Computed values

Compound & Symmetry & Theory & Remark & Magnetization M [μB/atom] \\
\hline
La$_3$IrO$_7$ & Cmcm, #63 & r2SCAN & - & 0.0 \\
Hf$_2$Al$_2$PbC$_3$ & R$\bar{3}$m, #166 & r2SCAN & - & 0.0 \\
ScMoGa$_6$ & Cmmm, #65 & r2SCAN & - & 0.0 \\
Ba$_3$Sr$_3$Lu$_2$Ir$_2$O$_{12}$ & R32, #155 & r2SCAN & - & 0.0 \\
Ti$_4$WC$_5$ & I4/m, #87 & r2SCAN & - & 0.0 \\
Cs$_3$SeS$_4$ & C2, #5 & r2SCAN+rVV10 & - & 0.0 \\
YBe$_2$B$_{13}$ & C2/m, #12 & r2SCAN & - & 0.0 \\
ZnAl4Se3 & Pmn21 & r2SCAN+rVV10 & - & 0.0 \\
Ru$_4$Zn$_2$Si$_3$ & P4/mmm, #123 & r2SCAN & the magnetic order is undecided & 0.0 \\
KCuNi$_2$O$_6$ & Cmcm, #63 & r2SCAN & the magnetic order is undecided & 0.2 \\
Nb16InPbSi6C8 & P-6 & r2SCAN & - & 0.0 \\
K$_6$FeW$_2$O$_{12}$ & C2/m, #12 & r2SCANh & - & 0.0 \\
Y$_6$Al$_4$Zr$_6$N$_9$ & P$\bar{3}$m1, #164 & r2SCAN & - & 0.0 \\
α-magnesium hydride & - & HSE06 & - & 0.0 \\
alpha′-gallium(III) sulfide & Cc, #9 & r2SCAN & - & 0.0 \\
SrRuGe & P4/nmm, #129 & r2SCAN+rVV10 & - & 0.0 \\